DFT results

| Formula | Case | Theory | Remark | O 1s binding energy shift without final-state effects, relative to the O average in the defect-free film [eV] | O 1s binding energy shift in the initial-state approximation, relative to the same atom without the defect [eV] |
|---|---|---|---|---|---|
| a-InGaZnO4 obtained at a quenching rate of 3 K ps⁻¹ | O atom (bonded to 1 In, 1 Ga and 1 Zn; to 1 Ga and 2 Zn without the defect; 2.86 Å from the defect) at interstitial H (charge -1; as H on metal; nearest metals Zn at 1.7 Å, Ga at 1.8 Å, Ga at 3.0 Å, Zn at 3.3 Å and Ga at 3.3 Å) | r2SCAN meta-GGA | not checked against measurements; a learned potential made the glass; usually not the lowest form at this charge; includes a lasting rearrangement of the glass; without the cell's charged background, about 0.2 eV higher per unit of positive charge; with the core hole its sign may differ | -0.15 | 0.15 |
| amorphous 3:1:1 indium-gallium-zinc oxide | O atom (bonded to 3 In and 1 Zn; 3.19 Å from the defect) at an O vacancy (charge +2; the missing O was bonded to 2 In, 1 Ga and 1 Zn; nearest metals Zn at 2.1 Å, In at 2.5 Å, In at 2.5 Å, Ga at 2.7 Å and In at 3.5 Å) | r2SCAN meta-GGA | not checked against measurements; a learned potential made the glass; includes a lasting rearrangement of the glass; without the cell's charged background, about 0.2 eV higher per unit of positive charge; with the core hole its sign may differ | 0.17 | 0.15 |